According to r2SCAN+rVV10, Pm-3m RbMnF3(100) on Pm-3m BaSnO3(100) has an interface separation energy of 1.79 J/m^2, a shortest interatomic distance across the interface of 2.01 Å and a dipole-induced potential shift at the interface of 1.50 eV.